Computed values

Within harmonic transition-state theory on rev-vdW-DF2, the reaction Ru(tmm)(CO)3* + O* → Ru(tmm)(CO)2* + CO2* on Ru(10-15) (tmm: trimethylenemethane) (remark: this method missed its lab check on barriers; the path may rise further; only an estimate, as no saddle converged) is found to have a log10 of the forward rate constant in site⁻¹ s⁻¹ at 200 °C and unit coverages of 0.8, a log10 of the forward rate constant in site⁻¹ s⁻¹ at 300 °C and unit coverages of 2.9, a log10 of the forward rate constant in site⁻¹ s⁻¹ at 400 °C and unit coverages of 4.5 and a log10 of the site-normalized backward rate constant in s⁻¹ at unit coverages, 300 °C of 3.1.
the reaction Ti(NH3)F3* → TiF3* + NH3* on N/Ti-terminated TiN(100) was studied in harmonic transition-state theory on r²SCAN+rVV10//rev-vdW-DF2 (remark: the same calculation in rev-vdW-DF2 missed its lab check on barriers), where its 200 °C forward rate constant, log10(k/s⁻¹) equals 3.8, its 300 °C forward rate constant, log10(k/s⁻¹) equals 5.5, its 400 °C forward rate constant, log10(k/s⁻¹) equals 6.8 and its log10 of the site-normalized backward rate constant in s⁻¹ at unit coverages, 300 °C equals 8.7.
Within harmonic transition-state theory on RPBE//rev-vdW-DF2, the elementary step CCH$_{2}$CHC* + * → CCHCHC* + H* on Ir(211) is found to have a 200 °C forward rate constant, log10(k/s⁻¹) of 1.7, a 300 °C forward rate constant, log10(k/s⁻¹) of 3.6, a 400 °C forward rate constant, log10(k/s⁻¹) of 5.0 and a log10 of the site-normalized backward rate constant in s⁻¹ at unit coverages, 300 °C of 1.0.
the reaction Mo(NH3)* → Mo* + NH3* on Mo/N-terminated β-Mo2N(001) was studied in harmonic transition-state theory on optB88-vdW//rev-vdW-DF2 (remark: the same calculation in rev-vdW-DF2 missed its lab check on barriers), where its 200 °C forward rate constant, log10(k/s⁻¹) equals 4.4, its 300 °C forward rate constant, log10(k/s⁻¹) equals 5.8 and its 400 °C forward rate constant, log10(k/s⁻¹) equals 6.7.
Within harmonic transition-state theory on r²SCAN+rVV10//rev-vdW-DF2, the reaction SiN(C(CH3)(NCH3))(CH3)* → Me-amd* + Si* on Si-terminated CoSi2(111) (Me-amd: N,N'-dimethylacetamidinate) (remark: the same calculation in rev-vdW-DF2 missed its lab check on barriers) is found to have a 200 °C forward rate constant, log10(k/s⁻¹) of -7.7, a 300 °C forward rate constant, log10(k/s⁻¹) of -3.8, a 400 °C forward rate constant, log10(k/s⁻¹) of -1.2 and a log10 of the site-normalized backward rate constant in s⁻¹ at unit coverages, 300 °C of 0.5.
Within harmonic transition-state theory on optB88-vdW//rev-vdW-DF2, CCHCHC* + O* → CCHCC* + OH* on Mo(110) (remark: the same calculation in rev-vdW-DF2 missed its lab check on barriers) is found to have a log10 of the forward rate constant in site⁻¹ s⁻¹ at 200 °C and unit coverages of -10.5, a log10 of the forward rate constant in site⁻¹ s⁻¹ at 300 °C and unit coverages of -6.4, a log10 of the forward rate constant in site⁻¹ s⁻¹ at 400 °C and unit coverages of -3.5 and a log10 of the site-normalized backward rate constant in s⁻¹ at unit coverages, 300 °C of 3.4.
Within harmonic transition-state theory on r²SCAN+rVV10//rev-vdW-DF2, the reaction cyclo[CH(SiH2)CHCHCHCH]* → cyclo[CH(SiH)CHCHCHCH]* + H* on Si-terminated TiSi(210) (axes b < c < a) (remark: the same calculation in rev-vdW-DF2 missed its lab check on barriers) is found to have a 200 °C forward rate constant, log10(k/s⁻¹) of 10.4, a 300 °C forward rate constant, log10(k/s⁻¹) of 10.9, a 400 °C forward rate constant, log10(k/s⁻¹) of 11.4 and a log10 of the site-normalized backward rate constant in s⁻¹ at unit coverages, 300 °C of 11.6.
Within harmonic transition-state theory on rev-vdW-DF2, the reaction AlFI* → AlF* + I* on Al/Ni-terminated NiAl(110) (remark: this method missed its lab check on barriers) is found to have a 200 °C forward rate constant, log10(k/s⁻¹) of 11.2, a 300 °C forward rate constant, log10(k/s⁻¹) of 11.5, a 400 °C forward rate constant, log10(k/s⁻¹) of 11.7 and a log10 of the site-normalized backward rate constant in s⁻¹ at unit coverages, 300 °C of 10.4.
cleavage of hydrogen from surface-bound SiHCl$_{3}$, with SiCl$_{3}$ and H both staying adsorbed, on NbSi$_{2}$(10$\bar{1}$2) terminated by silicon was studied in harmonic transition-state theory on r²SCAN+rVV10//rev-vdW-DF2 (remark: the same calculation in rev-vdW-DF2 missed its lab check on barriers; the saddle is mainly another motion than the bond's breaking), where its 200 °C forward rate constant, log10(k/s⁻¹) equals 10.7, its 300 °C forward rate constant, log10(k/s⁻¹) equals 10.9, its 400 °C forward rate constant, log10(k/s⁻¹) equals 11.1, its log10 of the site-normalized backward rate constant in s⁻¹ at unit coverages, 300 °C equals 3.3 and its log10 of the reaction probability per gas-surface collision at 300 °C equals -1.9.
Within harmonic transition-state theory on r²SCAN+rVV10//rev-vdW-DF2, the surface step SiH$_{4}$* + I* ⟶ SiH$_{3}$* + HI* on tetragonal MoSi$_{2}$(112) terminated by Si (remark: the same calculation in rev-vdW-DF2 missed its lab check on barriers) is found to have a log10 of the forward rate constant in site⁻¹ s⁻¹ at 200 °C and unit coverages of 0.3, a log10 of the forward rate constant in site⁻¹ s⁻¹ at 300 °C and unit coverages of 2.2, a log10 of the forward rate constant in site⁻¹ s⁻¹ at 400 °C and unit coverages of 3.6 and a log10 of the site-normalized backward rate constant in s⁻¹ at unit coverages, 300 °C of 8.8.
the reaction CHOH* → CH* + OH* on Al/Sc-terminated Al3Sc(111) was studied in harmonic transition-state theory on optB88-vdW//rev-vdW-DF2 (remark: the same calculation in rev-vdW-DF2 missed its lab check on barriers), where its 200 °C forward rate constant, log10(k/s⁻¹) equals 10.4, its 300 °C forward rate constant, log10(k/s⁻¹) equals 10.9, its 400 °C forward rate constant, log10(k/s⁻¹) equals 11.3 and its log10 of the site-normalized backward rate constant in s⁻¹ at unit coverages, 300 °C equals -2.9.
Within harmonic transition-state theory on RPBE//rev-vdW-DF2, the elementary step TaF$_{5}$* + AlH$_{3}$* → AlH$_{3}$F* + TaF$_{4}$* on Al-terminated Al$_{3}$Ta(110) is found to have a log10 of the forward rate constant in site⁻¹ s⁻¹ at 200 °C and unit coverages of 9.9, a log10 of the forward rate constant in site⁻¹ s⁻¹ at 300 °C and unit coverages of 10.5, a log10 of the forward rate constant in site⁻¹ s⁻¹ at 400 °C and unit coverages of 11.0 and a log10 of the site-normalized backward rate constant in s⁻¹ at unit coverages, 300 °C of 7.9.
Within harmonic transition-state theory on optB88-vdW//rev-vdW-DF2, CHCCCHCHC(a) → CCHCHC(a) + CHC(a) on the rhodium (211) surface (remark: the same calculation in rev-vdW-DF2 missed its lab check on barriers) is found to have a 200 °C forward rate constant, log10(k/s⁻¹) of 1.3, a 300 °C forward rate constant, log10(k/s⁻¹) of 3.4, a 400 °C forward rate constant, log10(k/s⁻¹) of 4.9 and a log10 of the site-normalized backward rate constant in s⁻¹ at unit coverages, 300 °C of -1.7.
the reaction H2* + Cl* → HCl* + H* on Si-terminated tetragonal WSi2(112) was studied in harmonic transition-state theory on r²SCAN+rVV10//rev-vdW-DF2 (remark: the same calculation in rev-vdW-DF2 missed its lab check on barriers), where its log10 of the forward rate constant in site⁻¹ s⁻¹ at 200 °C and unit coverages equals -2.5, its log10 of the forward rate constant in site⁻¹ s⁻¹ at 300 °C and unit coverages equals -0.5, its log10 of the forward rate constant in site⁻¹ s⁻¹ at 400 °C and unit coverages equals 0.9 and its log10 of the site-normalized backward rate constant in s⁻¹ at unit coverages, 300 °C equals 8.4.
CCCCC* → CCCC* + C* on Al/Ir-terminated IrAl(110) was studied in harmonic transition-state theory on r²SCAN+rVV10//rev-vdW-DF2 (remark: the same calculation in rev-vdW-DF2 missed its lab check on barriers), where its 200 °C forward rate constant, log10(k/s⁻¹) equals -9.8, its 300 °C forward rate constant, log10(k/s⁻¹) equals -5.9, its 400 °C forward rate constant, log10(k/s⁻¹) equals -3.1 and its log10 of the site-normalized backward rate constant in s⁻¹ at unit coverages, 300 °C equals -3.4.
Within harmonic transition-state theory on optB88-vdW//rev-vdW-DF2, the breakup of surface-bound CH$_{2}$N into surface-bound HCN and H fragments on (021)-oriented, Si-terminated C49 TiSi$_{2}$ (crystal axes chosen so that a < c < b) (remark: the same calculation in rev-vdW-DF2 missed its lab check on barriers) is found to have a 200 °C forward rate constant, log10(k/s⁻¹) of 5.1, a 300 °C forward rate constant, log10(k/s⁻¹) of 6.5, a 400 °C forward rate constant, log10(k/s⁻¹) of 7.4 and a log10 of the site-normalized backward rate constant in s⁻¹ at unit coverages, 300 °C of 7.2.
Within harmonic transition-state theory on optB88-vdW//rev-vdW-DF2, splitting of chemisorbed N(CH$_{3}$)$_{3}$ into adsorbed CH$_{3}$N(CH$_{2}$)CH$_{3}$ and a hydrogen adatom on Al-terminated θ-CuAl$_{2}$(001) (remark: the same calculation in rev-vdW-DF2 missed its lab check on barriers) is found to have a 200 °C forward rate constant, log10(k/s⁻¹) of -1.7, a 300 °C forward rate constant, log10(k/s⁻¹) of 0.8, a 400 °C forward rate constant, log10(k/s⁻¹) of 2.6, a log10 of the site-normalized backward rate constant in s⁻¹ at unit coverages, 300 °C of 1.0 and a log10 of the reaction probability per gas-surface collision at 300 °C of -7.5.
Within harmonic transition-state theory on rev-vdW-DF2, the reaction Al(Cp)* → Al* + (Cp)* on Al/Rh-terminated RhAl(110) (remark: this method missed its lab check on barriers; DFT didn't follow the whole path) is found to have a 200 °C forward rate constant, log10(k/s⁻¹) of 2.5, a 300 °C forward rate constant, log10(k/s⁻¹) of 4.1, a 400 °C forward rate constant, log10(k/s⁻¹) of 5.3, a log10 of the site-normalized backward rate constant in s⁻¹ at unit coverages, 300 °C of 10.1 and a log10 of the reaction probability per gas-surface collision at 300 °C of 0.0.
the elementary step OC(O)CC(O)CF$_{2}$O* + * → OC(O)CC(O)CFO* + F* on Cu(111) was studied in harmonic transition-state theory on r²SCAN+rVV10//rev-vdW-DF2 (remark: the same calculation in rev-vdW-DF2 missed its lab check on barriers), where its 200 °C forward rate constant, log10(k/s⁻¹) equals 11.2, its 300 °C forward rate constant, log10(k/s⁻¹) equals 11.5, its 400 °C forward rate constant, log10(k/s⁻¹) equals 11.6 and its log10 of the site-normalized backward rate constant in s⁻¹ at unit coverages, 300 °C equals 6.1.